Computed values

| compound | case | theory | remark | result |
|---|---|---|---|---|
| reaction Ru(EtCp)2* + H* → Ru(EtCp)* + EtCpH* on Al/Ru-terminated RuAl(110) | EtCpH: 1-ethylcyclopentadiene | harmonic transition-state theory on RPBE//rev-vdW-DF2 | the path may rise further; only an estimate, as no saddle converged | log10 of the forward rate constant in s⁻¹ (200 °C, per site at unit coverages) -12.1; log10 of the forward rate constant in s⁻¹ (300 °C, per site at unit coverages) -7.6; log10 of the forward rate constant in s⁻¹ (400 °C, per site at unit coverages) -4.5; log10 of the backward rate constant in s⁻¹ (300 °C, per site at unit coverages) -14.0 |
| reaction SiH3CH3* → CH3* + SiH3* on Si-terminated MnP-type RhSi(011) (axes b < a < c) precovered with 8.8 CH3 per nm² | slab cell with a surface area of 1.58 nm² | harmonic transition-state theory on optB88-vdW//rev-vdW-DF2 | the same calculation in rev-vdW-DF2 missed its lab check on clean surfaces' barriers; the layer rearranges into a lower form than its reference; the layer has a lower arrangement that the search missed; counts from the reactant's rearranged layer; the top may be too high, as its layer is in a higher form than the reactant's; the search may have missed a lower arrangement of the layer; only an estimate, as no saddle converged | log10 of the forward rate constant in s⁻¹ (200 °C) -25.7; log10 of the forward rate constant in s⁻¹ (300 °C) -19.3; log10 of the forward rate constant in s⁻¹ (400 °C) -14.8 |
| cleavage of SiH2Cl2* into SiH2Cl* and Cl* on NiSi(111) with Ni/Si termination and 1.9 preadsorbed EtCp per nm² | slab cell with a surface area of 1.54 nm² | harmonic transition-state theory on optB88-vdW//rev-vdW-DF2 | the same calculation in rev-vdW-DF2 missed its lab check on clean surfaces' barriers; an adsorbed state may be short-lived; only an estimate, as no saddle converged | log10 of the forward rate constant in s⁻¹ (200 °C) 9.3; log10 of the forward rate constant in s⁻¹ (300 °C) 9.6; log10 of the forward rate constant in s⁻¹ (400 °C) 9.9 |
| the reaction Ir(acac)(CO)2* → Ir(acac)(CO)* + CO* on Ir(111) precovered with 7.4 O per nm² | 1.61 nm² cell, acac: acetylacetonate | harmonic transition-state theory on RPBE//rev-vdW-DF2 | may be too fast, as any rise to the separated fragments isn't counted; the reactant is unbound in this method, so this means little | log10 of the forward rate constant in s⁻¹ (200 °C) 8.4; log10 of the forward rate constant in s⁻¹ (300 °C) 9.1; log10 of the forward rate constant in s⁻¹ (400 °C) 9.7 |
| reaction Ru(Me-amd)2(CO)2* → Ru(Me-amd)(CO)2* + Me-amd* on Ru(0001) precovered with 3.8 NH per nm² | 1.59 nm² cell, Me-amd: N,N'-dimethylacetamidinate | harmonic transition-state theory on optB88-vdW//rev-vdW-DF2 | the same calculation in rev-vdW-DF2 missed its lab check on clean surfaces' barriers; the barrier may be far too high, as the path may not begin at the reactant's lowest pose; DFT didn't follow the whole path; may be too fast, as any rise to the separated fragments isn't counted | log10 of the forward rate constant in s⁻¹ (200 °C) 9.6; log10 of the forward rate constant in s⁻¹ (300 °C) 10.4; log10 of the forward rate constant in s⁻¹ (400 °C) 11.0; log10 of the reaction probability per collision from the gas (300 °C, if the layer doesn't block it) 0.0 |
| the reaction CHCCHCHCHCCH* → CHCCHCHCHCC* + H* on Rh(100) | - | harmonic transition-state theory on RPBE//rev-vdW-DF2 | - | log10 of the forward rate constant in s⁻¹ (200 °C) 4.5; log10 of the forward rate constant in s⁻¹ (300 °C) 6.0; log10 of the forward rate constant in s⁻¹ (400 °C) 7.2; log10 of the backward rate constant in s⁻¹ (300 °C, per site at unit coverages) 7.3 |
| Si2H6* + I* → SiH3SiH2* + HI* over the Mo/Si-terminated (110) face of tetragonal MoSi2 | - | harmonic transition-state theory on RPBE//rev-vdW-DF2 | an adsorbate has partly split | log10 of the forward rate constant in s⁻¹ (200 °C, per site at unit coverages) 1.1; log10 of the forward rate constant in s⁻¹ (300 °C, per site at unit coverages) 3.2; log10 of the forward rate constant in s⁻¹ (400 °C, per site at unit coverages) 4.7; log10 of the backward rate constant in s⁻¹ (300 °C, per site at unit coverages) 10.9 |
| reaction MoCp2Cl2* + B* → MoCp2Cl* + BCl* on Mo(110) precovered with 24.0 B per nm² | slab cell with a surface area of 1.75 nm² | harmonic transition-state theory on RPBE//rev-vdW-DF2 | the search may have missed a lower arrangement of the layer; the path may rise further; only an estimate, as no saddle converged; may be too fast, as any rise to the separated fragments isn't counted | log10 of the forward rate constant in s⁻¹ (200 °C, per site at unit coverages) 4.9; log10 of the forward rate constant in s⁻¹ (300 °C, per site at unit coverages) 6.3; log10 of the forward rate constant in s⁻¹ (400 °C, per site at unit coverages) 7.3 |
| splitting of adsorbed SiH2N(C(CH3)(NCH3))(CH3) into surface-bound SiH2 and N,N'-dimethylacetamidinate fragments on the CoSi2(110) face terminated by both cobalt and silicon | Me-amd: N,N'-dimethylacetamidinate | harmonic transition-state theory on r2SCAN+rVV10//rev-vdW-DF2 | the same calculation in rev-vdW-DF2 missed its lab check on barriers | log10 of the forward rate constant in s⁻¹ (200 °C) 7.7; log10 of the forward rate constant in s⁻¹ (300 °C) 8.7; log10 of the forward rate constant in s⁻¹ (400 °C) 9.4; log10 of the backward rate constant in s⁻¹ (300 °C, per site at unit coverages) 5.7 |
| the reaction Mo(NH3)(CO)4* → Mo(NH2)(CO)4* + H* on Mo/N-terminated β-Mo2N(001) | - | harmonic transition-state theory on rev-vdW-DF2 | this method missed its lab check on barriers | log10 of the forward rate constant in s⁻¹ (200 °C) 1.9; log10 of the forward rate constant in s⁻¹ (300 °C) 3.7; log10 of the forward rate constant in s⁻¹ (400 °C) 5.0 |
| surface reaction SiF3(a) → SiF2(a) + F(a) on the Si termination of HfSi(210) (unit cell axes b < c < a) | - | harmonic transition-state theory on optB88-vdW//rev-vdW-DF2 | the same calculation in rev-vdW-DF2 missed its lab check on barriers | log10 of the forward rate constant in s⁻¹ (200 °C) 10.3; log10 of the forward rate constant in s⁻¹ (300 °C) 10.8; log10 of the forward rate constant in s⁻¹ (400 °C) 11.1; log10 of the backward rate constant in s⁻¹ (300 °C, per site at unit coverages) 10.3 |
| reaction Ta((CH3)3CN)(N(CH3)2)3* → Ta(CH3C(CH2)(CH3)N)(N(CH3)2)3* + H* on N-terminated ε-TaN(10-11) | - | harmonic transition-state theory on r2SCAN+rVV10//rev-vdW-DF2 | the same calculation in rev-vdW-DF2 missed its lab check on barriers | log10 of the forward rate constant in s⁻¹ (200 °C) 10.7; log10 of the forward rate constant in s⁻¹ (300 °C) 11.0; log10 of the forward rate constant in s⁻¹ (400 °C) 11.2; log10 of the backward rate constant in s⁻¹ (300 °C, per site at unit coverages) 2.9; log10 of the reaction probability per collision from the gas (300 °C) 0.0 |
| reaction Al(CH3CH(CH2)CH3)3* → Al(CH3CH(CH2)CH3)2* + CH3CH(CH2)CH3* on Al/Ni-terminated NiAl(110) precovered with 2.4 Me-amd per nm² | 1.64 nm² cell, Me-amd: N,N'-dimethylacetamidinate | harmonic transition-state theory on RPBE//rev-vdW-DF2 | it may split as it lands; the layer rearranges into a higher form than its reference, and a lower one may exist; may be too fast, as any rise to the separated fragments isn't counted; the reactant is unbound in this method, so this means little | log10 of the forward rate constant in s⁻¹ (200 °C) -31.2; log10 of the forward rate constant in s⁻¹ (300 °C) -24.1; log10 of the forward rate constant in s⁻¹ (400 °C) -19.1 |
| Si2Cl6* → 2 SiCl3* on I-precovered, Si-terminated TaSi2(10-12) (5.2 I nm⁻²) | slab cell with a surface area of 1.53 nm² | harmonic transition-state theory on r2SCAN+rVV10//rev-vdW-DF2 | the same calculation in rev-vdW-DF2 missed its lab check on clean surfaces' barriers; only an estimate, as no saddle converged; may be too fast, as any rise to the separated fragments isn't counted | log10 of the forward rate constant in s⁻¹ (200 °C) -12.7; log10 of the forward rate constant in s⁻¹ (300 °C) -8.0; log10 of the forward rate constant in s⁻¹ (400 °C) -4.7; log10 of the reaction probability per collision from the gas (300 °C, if the layer doesn't block it) -20.1 |
| reaction AlH3(N(CH3)3)* → AlH3* + N(CH3)3* on Al-terminated θ-CuAl2(001) precovered with 1.1 hfac per nm² | 1.83 nm² cell, hfac: hexafluoroacetylacetonate | harmonic transition-state theory on RPBE//rev-vdW-DF2 | the saddle has no imaginary mode on a rigid slab; may be too fast, as any rise to the separated fragments isn't counted | log10 of the forward rate constant in s⁻¹ (200 °C) 3.5; log10 of the forward rate constant in s⁻¹ (300 °C) 5.2; log10 of the forward rate constant in s⁻¹ (400 °C) 6.5; log10 of the reaction probability per collision from the gas (300 °C, if the layer doesn't block it) -4.6 |
| CHCC* → CH* + C2* on Si/Ti-terminated Ti5Si3(0001) | - | harmonic transition-state theory on RPBE//rev-vdW-DF2 | the program warned about an electronic state | log10 of the forward rate constant in s⁻¹ (200 °C) -2.2; log10 of the forward rate constant in s⁻¹ (300 °C) 0.5; log10 of the forward rate constant in s⁻¹ (400 °C) 2.4 |
| decomposition of surface-bound CO to atomic C and O on the aluminum-terminated (10-11) facet of Ni2Al3 | - | harmonic transition-state theory on r2SCAN+rVV10//rev-vdW-DF2 | the same calculation in rev-vdW-DF2 missed its lab check on barriers | log10 of the forward rate constant in s⁻¹ (200 °C) 6.4; log10 of the forward rate constant in s⁻¹ (300 °C) 7.5; log10 of the forward rate constant in s⁻¹ (400 °C) 8.3; log10 of the backward rate constant in s⁻¹ (300 °C, per site at unit coverages) -15.5; log10 of the reaction probability per collision from the gas (300 °C) 0.0 |
| surface reaction CH2N(ads) → CH2(ads) + N(ads) on ScSi(010) with mixed Sc/Si termination (c < a < b) | - | harmonic transition-state theory on RPBE//rev-vdW-DF2 | - | log10 of the forward rate constant in s⁻¹ (200 °C) -2.1; log10 of the forward rate constant in s⁻¹ (300 °C) 0.5; log10 of the forward rate constant in s⁻¹ (400 °C) 2.3; log10 of the backward rate constant in s⁻¹ (300 °C, per site at unit coverages) 3.4 |
| elementary step AlHI* → AlH* + I* on the Al/Cu-terminated η2-CuAl(001) surface, with cell axes ordered b < c < a | - | harmonic transition-state theory on r2SCAN+rVV10//rev-vdW-DF2 | the same calculation in rev-vdW-DF2 missed its lab check on barriers | log10 of the forward rate constant in s⁻¹ (200 °C) 8.3; log10 of the forward rate constant in s⁻¹ (300 °C) 9.0; log10 of the forward rate constant in s⁻¹ (400 °C) 9.5; log10 of the backward rate constant in s⁻¹ (300 °C, per site at unit coverages) 8.6 |
| CH3NCH* dissociation to CH2NCH* + H* at the (111) surface of platinum | - | harmonic transition-state theory on optB88-vdW//rev-vdW-DF2 | the same calculation in rev-vdW-DF2 missed its lab check on barriers | log10 of the forward rate constant in s⁻¹ (200 °C) 3.9; log10 of the forward rate constant in s⁻¹ (300 °C) 5.3; log10 of the forward rate constant in s⁻¹ (400 °C) 6.4; log10 of the backward rate constant in s⁻¹ (300 °C, per site at unit coverages) 7.7 |
| loss of one F atom from adsorbed HfH(NH2)F to the Hf/N-terminated HfN(100) surface, leaving HfH(NH2)* and F* | - | harmonic transition-state theory on optB88-vdW//rev-vdW-DF2 | the same calculation in rev-vdW-DF2 missed its lab check on barriers | log10 of the forward rate constant in s⁻¹ (200 °C) 2.1; log10 of the forward rate constant in s⁻¹ (300 °C) 4.0; log10 of the forward rate constant in s⁻¹ (400 °C) 5.3; log10 of the backward rate constant in s⁻¹ (300 °C, per site at unit coverages) 5.9 |
| reaction Al(CH3CH(CH2)CH3)(Cp)* → Al(Cp)* + CH3CH(CH2)CH3* on Al-terminated D023-ZrAl3(110) | - | harmonic transition-state theory on r2SCAN+rVV10//rev-vdW-DF2 | the same calculation in rev-vdW-DF2 missed its lab check on barriers; no saddle, as the path falls straight to the products | log10 of the forward rate constant in s⁻¹ (200 °C) 12.0; log10 of the forward rate constant in s⁻¹ (300 °C) 12.1; log10 of the forward rate constant in s⁻¹ (400 °C) 12.2; log10 of the backward rate constant in s⁻¹ (300 °C, per site at unit coverages) 10.2 |
| WO2Cl2* dissociation to WOCl2* + O* on the (112) face of Si-terminated tetragonal WSi2 carrying 4.8 CH3 per nm² | slab cell with a surface area of 1.24 nm² | harmonic transition-state theory on RPBE//rev-vdW-DF2 | the surface itself rearranges; the layer rearranges into a higher form than its reference, and a lower one may exist; the saddle has no imaginary mode on a rigid slab; may be too fast, as any rise to the separated fragments isn't counted; the reactant is unbound in this method, so this means little | log10 of the forward rate constant in s⁻¹ (200 °C) 11.7; log10 of the forward rate constant in s⁻¹ (300 °C) 11.8; log10 of the forward rate constant in s⁻¹ (400 °C) 11.9 |